{"compound": "SnSiGe5C", "space_group": "Cm, monoclinic", "method": "DFT (PBEsol)", "bulk modulus [GPa]": 78}
{"compound": "LaZrCo2Si2", "space_group": "P-3m1, trigonal", "method": "DFT (PBEsol)", "bulk modulus [GPa]": 122}
{"compound": "TaNb2Ga", "space_group": "P4/mmm, tetragonal", "method": "PET-OMAD-S (machine-learned potential)", "bulk modulus [GPa]": 159}
{"compound": "ordered LaZn1.5Cd0.5", "space_group": "P-6m2, hexagonal", "method": "hybrid DFT (HSE06)", "bulk modulus [GPa]": 47}
{"compound": "MgTi2Pt2", "space_group": "Immm, orthorhombic", "method": "PET-OMat-S (machine-learned potential)", "bulk modulus [GPa]": 143}
{"compound": "Ba2Bi2O2Te3", "space_group": "C2/m, monoclinic", "method": "DFT (PBEsol)", "bulk modulus [GPa]": 36}
{"compound": "ordered Cd0.875Zn0.125Se", "space_group": "P3m1, trigonal", "method": "PET-MAD-S 1.6 (machine-learned potential)", "bulk modulus [GPa]": 49}
{"compound": "NaTlSSe", "space_group": "I2_12_12_1, orthorhombic", "method": "MACE-MPA-0 (machine-learned potential)", "remark": "doubtful: it relaxed to a cell whose proportions differ from the given one's by over 8%", "bulk modulus [GPa]": 25}
{"compound": "MgNi4Sb", "space_group": "F-43m, cubic", "method": "PET-OMat-S (machine-learned potential)", "bulk modulus [GPa]": 127}
{"compound": "Mg3PtZn3Ge2", "space_group": "P-62m, hexagonal", "method": "DFT (PBEsol)", "bulk modulus [GPa]": 81}
{"compound": "Ge3S4Se2", "space_group": "C2/m, monoclinic", "method": "rVV10", "bulk modulus [GPa]": 39}
{"compound": "SrRh2Sn2", "space_group": "I4/mmm", "method": "PET-OMAD-S (machine-learned potential)", "bulk modulus [GPa]": 83}